Simulation summary

a free-standing (-111) film of 6 cation layers cut from monoclinic (P21/c) Hf0.5Zr0.5O2, Hf and Zr in alternate planes, bare, doped with 1 Sr for Hf and 1 O vacancy per 44 Å² cell, dopants in the second cation layer / LDA on r²SCAN+rVV10 geometries (remark: the same calculation in r2SCAN+rVV10 missed its lab check; includes a move of the O vacancy to the surface) / segregation energy from the film's middle (negative if favorable): -0.926 eV per Sr